* Zn4SbB3O10 (Cm): PBE average volume per atom 12.0 A^3/atom
* Ga4NP3 (P-4m2), +2.25% shear strain between [100] and [001]: revPBE+D3(BJ) effective mass of electrons 0.10 m₀
* Sr2PbZrO6 (No. 123): HSE06@PBE calculated band gap 1.94 eV
* ordered MoSe0.75S1.25 (No. 8), biaxial ε∥ = -2.4%, (100) plane: LDA harmonic mean of the directional hole effective masses 1.005 m₀